DFT results

formula	symmetry	functional	remark	mean Fermi velocity [10⁵ m/s]
AlGa3	Pm-3m, #221	rSCAN	doubtful	12.33